{"formula": "LiSrIrH6", "sg": "F-43m", "xc": "HSE12", "calculated VBM–CBM gap [eV]": 5.20}
{"formula": "tetragonal manganese mononitride", "case": "+3% uniaxial strain along [110]", "xc": "r2SCAN", "average Poisson strain [%]": -0.803}